Computed values

[DFT-r2SCAN] monoclinic indium orthoniobate, (001) in-plane biaxial strain of +2% (remark: doubtful): m_e* = 1.52 m₀